Simulation summary

OH-terminated α-cristobalite SiO$_{2}$(101) (single silanols, 4.9 OH/nm²), bis(ethylcyclopentadienyl)ruthenium adsorbed on a full inhibitor layer of (dimethylamino)trimethylsilane (bound by SiMe3(NMe2) + H* → SiC3H9* + C2H7N; 2.5 per nm²), less one molecule per cell,, in-plane cell area 1.63 nm² / transition-state theory on rev-vdW-DF2//r2SCAN+rVV10 (remark: not checked against measurements; with estimated vibrations) / Arrhenius activation energy for molecular desorption (250 °C) 0.63 eV / log10(k$_{des}$/s⁻¹) for molecular desorption at 150 °C 10.7 / log10(k$_{des}$/s⁻¹) for molecular desorption at 250 °C 12.2
a-Si$_{3}$N$_{4}$ with an areal density of 4.3 per nm² for NH$_{2}$ and 4.3 per nm² for NH, dicarbonyl(methylcyclopentadienyl)(nitrosyl)molybdenum adsorbed on a full inhibitor layer of acetic acid (bound by AcOH + NH2* → C2H3O2* + NH3; 4.3 per nm²), less one molecule per cell,, in-plane cell area 1.16 nm² / transition-state theory on ωB97M-V//r2SCAN+rVV10 (remark: not checked against measurements; one patch of a glass that a learned potential made; the slab has a lower form; with estimated vibrations) / Arrhenius activation energy for molecular desorption (250 °C) 0.86 eV / log10(k$_{des}$/s⁻¹) for molecular desorption at 150 °C 7.7 / log10(k$_{des}$/s⁻¹) for molecular desorption at 250 °C 9.6 / log10(k$_{des}$/s⁻¹) for molecular desorption at 350 °C 10.9
Ru(0001) (clean surface), (cyclopentadienyl)tris(dimethylamido)hafnium adsorbed on a full inhibitor layer of 3-hexyne (bound by hexyne → C6H9* + ½ H2; 3.2 per nm²), less one molecule per cell,, in-plane cell area 1.57 nm² / transition-state theory on optB88-vdW//r2SCAN+rVV10 (remark: not checked against measurements; with estimated vibrations) / Arrhenius activation energy for molecular desorption (250 °C) 0.82 eV / log10(k$_{des}$/s⁻¹) for molecular desorption at 150 °C 9.4 / log10(k$_{des}$/s⁻¹) for molecular desorption at 250 °C 11.2 / log10(k$_{des}$/s⁻¹) for molecular desorption at 350 °C 12.5